First-principles data

| compound | symmetry | case | method | remark | result |
|---|---|---|---|---|---|
| PtInF6 | #12 | two-dimensional structure, 1L | optB88-vdW | doubtful: the average over energy may be far from the value at the Fermi level itself, and can even change the other way | electronic density of states near the Fermi level (within about 0.2 eV) 0.580 states/eV per atom |
| HfFeIrGa(110) | #216 | d_slab = 8.7 Å | PBEsol | - | electronic density of states near the Fermi level (within about 0.2 eV) 0.746 states/eV per atom; spin polarization around the Fermi energy -57.78 %; largest local magnetic moment (spin contribution) 1.829 μB |